First-principles data

| formula | space group | case | measured | functional | remark | result |
|---|---|---|---|---|---|---|
| tetragonal (P4mm) BaTiO$_{3}$(001) sandwiched between RuO$_{2}$-terminated SrRuO$_{3}$(001) electrodes under short-circuit conditions | - | single-domain BaO-terminated slab at -2% biaxial misfit strain, 17 cation layers thick, cubic perovskite SrRuO$_{3}$ constrained to the slab's in-plane lattice, abrupt contacts, polarization directed away from the contact where layer numbering starts | - | r2SCAN+rVV10 | not checked against measurements | g(E$_{F}$) for cation layer 1 0.018 per eV per cation; g(E$_{F}$) for cation layer 2 0.0063 per eV per cation; g(E$_{F}$) for cation layer 3 0.00044 per eV per cation; g(E$_{F}$) for cation layer 4 8.1e-05 per eV per cation; g(E$_{F}$) for cation layer 5 3.1e-06 per eV per cation; g(E$_{F}$) for cation layer 6 2.1e-06 per eV per cation |
| NaCl-type ScS | - | - | a = 5.19 Å (NaCl type, 298 K) | RPBE | - | length of lattice vector a 5.268 Å |
| neutral N atom interacting with a neutral Ar atom in vacuum | - | lowest electronic state found, relative to the separated-atom limit | - | scalar-relativistic CCSD(T) | not checked against measurements | interatomic potential at 0.1 Å 9427.0 eV; interatomic potential at 0.125 Å 6630.1 eV; interatomic potential at 0.15 Å 4909.5 eV; interatomic potential at 0.2 Å 2941.6 eV; interatomic potential at 0.25 Å 1872.7 eV; interatomic potential at 0.3 Å 1244.1 eV |
| Al at the Σ5 (001) twist grain boundary in fcc Cu | - | one solute atom per 0.64 nm² | - | PBEsol | the same calculation in r2SCAN missed its lab check | min E$_{seg}$ vs. substitutional solute in bulk Cu (E$_{seg}$ < 0: segregation favored) -0.13 eV |
| gas-phase dissociative ionization e⁻ + Mo(PMe3)2 → Mo(PMe3) + PMe3⁺ + 2 e⁻ | - | - | - | ωB97M-V//ωB97X-D3(BJ) | not checked against measurements; a ground state's spin is unsure | thermodynamic threshold (T = 0 K) 8.88 eV |
| the gas-phase dissociation Se(NH2)2⁺ → Se(NH2)⁺ + NH2 | - | - | - | ωB97M-V//ωB97X-D3(BJ) | not checked against measurements; spin-contaminated | energy of dissociation at 0 K 2.82 eV |
| Ge | #194 | four-layer cubic inclusion on (0001), both interfaces combined | - | PBEsol on r2SCAN geometries | not checked against measurements | planar fault energy -150 mJ/m² |
| Pca2₁ Hf$_{0.5}$Zr$_{0.5}$O$_{2}$ with an uncompensated oxygen-vacancy concentration of 3.12% of the O sublattice | - | ε$_{biax}$ = +2%, (111) film, one Hf$_{16}$Zr$_{16}$O$_{62}$ SQS, monodomain, axes: 1 long, 3 along P (P = 0 in fluorite) | - | PBEsol | not checked against measurements | e$_{33}$ -1.68 C m⁻²; e$_{31}$ -2.03 C m⁻²; e$_{32}$ -1.68 C m⁻²; e$_{15}$ -0.35 C m⁻²; e$_{24}$ 0.74 C m⁻² |
| a-Al$_{2}$O$_{3}$ | - | one Ne atom | - | PBE0-D3(BJ) on r2SCAN+rVV10 geometries | not checked against measurements; a learned potential made the glass | median E$_{a}$ for permeation (highest transition state on the easiest route through the glass vs. the free gas, n = 5 cells) 2.96 eV; median percolation barrier for diffusion through 5 glass cells, each measured from its deepest site 2.57 eV |
| TiSi$_{2}$ (titanium silicide) | #70 | silicon self-interstitial ($\mathrm{Si_{i}}$), (Si-Si)_Si split interstitial, lowest-energy form found, lattice parameters ordered a < b < c | - | PBEsol + dilute-defect thermodynamics | not checked against measurements | Arrhenius formation energy at 300 °C at exact stoichiometry 2.48 eV; apparent activation energy of defect formation at 300 °C for a 0.2 at.% Si excess 1.53 eV; apparent activation energy of defect formation at 300 °C for a 0.2 at.% Ti excess 3.32 eV |
| neutral K atom interacting with a neutral Ca atom in vacuum | - | lowest electronic state found, relative to the separated-atom limit | - | scalar-relativistic r2SCAN | not checked against measurements | interatomic potential at 0.5 Å 863.1 eV; interatomic potential at 0.6 Å 526.7 eV; interatomic potential at 0.7 Å 338.2 eV; interatomic potential at 0.8 Å 213.4 eV; interatomic potential at 0.9 Å 136.7 eV; interatomic potential at 1 Å 93.29 eV |
| CuAl2 | I4/mcm | Ti on Al's site | - | r2SCAN | not checked against measurements | heat of solution of titanium (references: bulk Ti and bulk Al) -0.34 eV |
| a-InGaO (In:Ga = 1:1) | - | In atom (with a share of the trapped electrons; neighbours O at 2.08, 2.11 and 2.27 Å; nearest metal Ga at 2.65 Å; 1.47 Å from the defect) at an O vacancy holding one H (charge -1; as H on metal; the missing O was bonded to 1 In and 2 Ga; nearest metals In at 1.5 Å, Ga at 1.7 Å, Ga at 2.7 Å, Ga at 3.5 Å and In at 3.7 Å) | - | LAK ΔSCF on r2SCAN geometries | not checked against measurements; a learned potential made the glass; metals trap two of the electrons, and in HSE06 such forms are almost never as stable as charge +1; without the cell's charged background, about 0.2 eV higher per unit of positive charge | ΔBE(In 3d) relative to the In mean in the defect-free film -0.29 eV |
| gas-phase dissociative ionization e⁻ + GeMeF → GeMe⁺ + F + 2 e⁻ | - | - | - | PBE0-D3(BJ)//ωB97X-D3(BJ) | not checked against measurements | thermodynamic threshold (T = 0 K) 12.33 eV |
| NbNiAs2 | Pnma | r2SCAN structure, axes b < a < c | - | LAK | - | ρλ along the a axis at constant λ 23.5 ×10⁻¹⁶ Ω m²; ρλ along the b axis at constant λ 21.4 ×10⁻¹⁶ Ω m²; ρ₀λ product along c (constant mean free path approximation) 30.4 ×10⁻¹⁶ Ω m²; resistivity-mean free path product ρλ in the constant-λ approximation (from the orientationally averaged conductivity) 24.6 ×10⁻¹⁶ Ω m² |
| hydroxylated α-cristobalite SiO$_{2}$(101) with 4.9 single silanols per nm² | - | reaction O-H* + WCl5 → O-WCl4* + HCl (first ligand exchange), surface cell area 1.63 nm² | - | r2SCAN+rVV10 | - | W-O bond length of the newly formed bond in the product 1.80 Å |
| an N vacancy near the interface of Si3N4 on the polar faces of GaN | - | 1.5 Å into the amorphous Si3N4 from interface 1, the Ga face, (0001), of GaN against Si3N4, total charge +1, reaction: the N vacancy + H2 → 2 H on its cations | - | HISS + transition-state theory with a kT/h prefactor | one path at one site in one model; the bonds that change differ from those named; not checked against measurements | base-10 logarithm of the zero-point-corrected forward rate in s⁻¹ at 125 °C 5.1; base-10 logarithm of the zero-point-corrected forward rate in s⁻¹ at 400 °C 8.5; zero-point-corrected log10 of the reverse reaction rate in s⁻¹ at 125 °C 0.6; zero-point-corrected log10 of the reverse reaction rate in s⁻¹ at 400 °C 5.8 |
| NiSi (nickel silicide) | #62 | jump of one matrix nickel atom into an adjacent vacant nickel site, 2.69 Å hop along (-0.02, -0.5, -0.38) in fractional coordinates | - | r2SCAN | not checked against measurements | forward hop barrier 2.15 eV |
| intermediate complex in the ligand exchange TaF$_{5}$ + Al(C$_{2}$H$_{5}$)$_{3}$ → Ta(C$_{2}$H$_{5}$)F$_{4}$ + Al(C$_{2}$H$_{5}$)$_{2}$F in the gas phase | - | singlet state, old and new bonds both present | - | ωB97X-D3(BJ) | - | interatomic distance R(Ta-F) for the bond cleaved during the reaction 2.07 Å; Mayer bond order of the reaction's scissile Ta–F bond 0.49; interatomic distance R(Al-C) for the bond cleaved during the reaction 2.19 Å; Mayer bond order of the reaction's scissile Al–C bond 0.41; r_Ta–C (bond formed during the reaction) 2.33 Å; Ta–C Mayer BO (bond made in the reaction) 0.69 |
| Ru(0001)-p(2×2)-O (θ = 1/4, hcp sites) | - | N atom (in C2H6N; bonded to 2 C, and to 2 Ru of the surface) of the adsorbed product of the step Hf(NMe2)4 → Hf(NMe2)3* + NMe2*, adsorbed at an areal density of 0.99/nm² | - | PBEsol ΔSCF on r2SCAN+rVV10 geometries | not checked against measurements; the product may have lower forms | vacuum-referenced N 1s binding-energy shift (work function of the adsorbate-free surface added) vs. N bonded to 2 C and Hf in gas-phase tetrakis(dimethylamino)hafnium 0.99 eV |
| Zr(N(CH3)2)4 adsorbed on Si-terminated ZrSi2(021) (axes c < a < b) | - | - | - | detailed balance with unit sticking on rev-vdW-DF2 | this method missed its lab check on binding energies | log10(k$_{d}$/s⁻¹) for desorption at 200 °C 0.5; log10(k$_{d}$/s⁻¹) for desorption at 300 °C 4.4; log10(k$_{d}$/s⁻¹) for desorption at 400 °C 7.2 |
| Y-substituted wurtzite Al$_{0.67}$Sc$_{0.33}$N (2.08% cation-site substitution) | - | cell relaxed to zero stress, single Al$_{31}$Sc$_{16}$YN$_{48}$ SQS, all units switched together via the layered hexagonal phase | - | r2SCAN | the same calculation in r2SCAN+rVV10 missed its lab check; real films switch at far lower fields | intrinsic switching field from the maximum slope of the energy path, forward 13.5 MV/cm; intrinsic E$_{c}$ from the steepest slope of the path (backward) 13.9 MV/cm |
| peroxide defect (q = +2) formed by hole self-trapping in amorphous In-Ga oxide with In:Ga = 3:1 | - | within a few Å of a VBM O site (initial bond lengths: O–Ga 2.03 Å, O–In 2.08 and 2.08 Å), E$_{F}$ = E$_{CBM}$, vs. defect-free film | - | HSE06 | a learned potential made the glass; not checked against measurements, and a related check on crystals missed; one site in one model | E^f (q = +2) 2.35 eV |
| amorphous mixed oxide of indium, gallium and zinc in the atomic proportions 2:2:1 | - | Zn atom (bonded to 4 O; to 5 O without the defect; 3.77 Å from the defect) at interstitial H (charge -1; as H on metal; nearest metals Ga at 1.6 Å, Ga at 2.4 Å, Zn at 2.5 Å, Zn at 3.0 Å and In at 3.5 Å) | - | r2SCAN | such values missed their lab check; a learned potential made the glass; usually not the lowest form at this charge; includes a lasting rearrangement of the glass | ⁶⁷Zn quadrupolar coupling constant C_Q 8.9 MHz; quadrupolar asymmetry parameter η$_{Q}$ 0.88 |
| diamond cubic Si | - | pair made of a substitutional nitrogen impurity and a substitutional boron impurity ($\mathrm{N_{Si}}$–$\mathrm{B_{Si}}$), energetically preferred configuration in each charge state | - | HSE06 | - | relaxation volume ΔV$_{rel}$ of the 0 charge state -29.3 Å^3; strain derivative of the formation energy in charge state 0 under tensile biaxial strain in the (001) plane 226 meV/%; minimum ∂E$_{form}$/∂ε over orientations, uniaxial tension along [110] with lateral relaxation, charge state 0 31 meV/%; rate of change of the formation energy with uniaxial-stress tensile strain along [110], q = 0, highest value over orientations 180 meV/% |
| H$_{2}$* → 2 H* on (CH$_{3}$)$_{3}$CN-precovered Mo(110) (1.7 (CH$_{3}$)$_{3}$CN/nm²) | - | 1.75 nm² surface supercell | - | harmonic transition-state theory on rev-vdW-DF2 | this method missed its lab check on clean surfaces' barriers | lg(k$_{rev}$/s⁻¹) at 300 °C, site-normalised, unit coverages 3.8; log10 of the unblocked reaction probability per gas-surface encounter at 300 °C (no blocking by the layer) 0.0 |
| bare W(110) slab | - | C atom (in C8H23N4Zr; bonded to H and N, and to 3 W of the surface) of reacted Zr(NMe2)4 (split into C8H23N4Zr (on W) and H (on W)), adsorbed at an areal density of 0.88/nm² | - | RPBE ΔSCF on r2SCAN+rVV10 geometries | its lab check passed, but had no case like this; other products may be lower | binding energy of the C 1s photoemission line (zero at the Fermi level, calibrated using one measured line) 284.35 eV |
| freestanding (112)-oriented tetragonal Hf$_{0.5}$Zr$_{0.5}$O$_{2}$ (P42/nmc) thin film with a thickness of 8 cation layers | - | 3 HF adsorbed on each side of the slab per 37 Å² cell, Hf and Zr on alternating planes, indexed to a 3.6 × 3.6 × 5.2 Å bulk cell | - | one-shot HSE06 on r2SCAN+rVV10 orbitals and geometries | this method missed its lab check; it may have no barrier to the lower form; sensitive to the arrangement of H; only metastable; the k-mesh can miss a band edge | ionization energy (IE) from the bulk VBM to the mean vacuum level of the two faces 8.57 eV |
| cubic CaF$_{2}$ | - | oxygen dopant on a fluorine site ($\mathrm{O_{F}}$), energetically preferred configuration in each charge state | - | HSE06 | not checked against measurements | trace of the relaxation volume tensor for q = -1, E$_{F}$ at the VBM 6.0 Å^3; relaxation volume at charge -1, Fermi level at the bottom of the conduction band -6.2 Å^3; ∂E^f/∂ε$_{biax}$, (001) plane, tensile ε > 0, q = -1, E$_{F}$ = VBM -46 meV/%; slope of defect formation energy vs. tensile strain, uniaxial stress along [110], charge -1, Fermi level at the valence band edge -12 meV/% |
| reaction CH$_{3}$COOH + Si(OH)$_{3}$(OSi(OH)$_{3}$) → Si(OH)$_{3}$(OC(O)(CH$_{3}$)) + Si(OH)$_{4}$ in aqueous solution | - | un-ionized molecules at 1 M in pure water, without explicit solvation | - | LC-ωPBE-D3(BJ)/SMD//B3LYP-D4 | checked against only a few measurements | reaction free energy at 25 °C 25.9 kJ mol⁻¹ |
| Co(CO)(NO)* dissociation to Co(CO)* + NO* on CoSi$_{2}$(111)-Si | - | - | - | RPBE//rev-vdW-DF2 | the saddle has no imaginary mode on a rigid slab | activation energy from the adsorbed reactant 0.25 eV |
| ionizing electron–Ir(SiH$_{3}$)(CO) collision producing Ir(CO) + SiH$_{3}$⁺ + 2e in the gas phase | - | - | - | PBE0-D3(BJ)//ωB97X-D3(BJ) | not checked against measurements; includes a large, rough spin-orbit shift | thermodynamic threshold (T = 0 K) 11.04 eV |